[r2SCAN+U] triclinic Ba2NdMoO6 (P-1): formation enthalpy = -2.99 eV atom⁻¹
[r2SCAN] Sc3Zr2In3 (P63/mcm): formation enthalpy = -0.39 eV atom⁻¹
[r2SCAN] LuOF (R-3m): formation enthalpy = -4.12 eV atom⁻¹
[r2SCAN] orthorhombic V5B10C2 (Amm2): formation enthalpy = -0.53 eV atom⁻¹
[r2SCAN] trigonal Mg13Pb6 (P-3m1): formation enthalpy = -0.11 eV atom⁻¹
[r2SCAN+D4] stibioclaudetite (SbAsO3) (P21/c): formation enthalpy = -1.38 eV atom⁻¹
[r2SCAN+U] tetragonal CdMnO2 (P4/mmm): formation enthalpy = -1.60 eV atom⁻¹
[HSE06] tetragonal Zn2SiSe4 (I-42m): formation enthalpy = -0.71 eV atom⁻¹
[r2SCAN] β-K2CO3 (C2/c): formation enthalpy = -1.91 eV atom⁻¹ [lab value: K2CO3 (P21/c): formation enthalpy -1151 kJ/mol, or -1.9882 eV/atom (298 K)]
[r2SCAN] tetragonal GdMg (P4/mmm): formation enthalpy = -0.10 eV atom⁻¹
[r2SCAN] cubic ScFeRhGe (F-43m): formation enthalpy = -0.50 eV atom⁻¹
[r2SCAN] cubic NpNi4Zn (F-43m): formation enthalpy = -0.28 eV atom⁻¹
[HSE06+D3] Hg4CdO5 (Imm2): formation enthalpy = -0.41 eV atom⁻¹
[r2SCAN] tetragonal KCuMnS2 (P4_2/mmc): formation enthalpy = -1.04 eV atom⁻¹
[r2SCAN] YBeAl (P63/mmc): formation enthalpy = -0.29 eV atom⁻¹
[r2SCAN] tetragonal Sc2ZrFe6 (I4_1/amd): formation enthalpy = -0.20 eV atom⁻¹